Simulation summary

Formula & Symmetry & System & Method & Result \\
\hline
SnNiMn₅Ge & No. 38 & -0.5% [001] uniaxial strain & r²SCAN & D(E) averaged from about 0.2 eV below to about 0.2 eV above E_F 0.721 states/eV per atom; spin polarization P close to the Fermi level -33.98 %; max. atomic spin moment m_s 3.253 Bohr magnetons \\
CdZnSe2 & P-4m2 & +2% biaxial strain in the (001) plane & r²SCAN & conduction-band effective mass 0.11 mₑ \\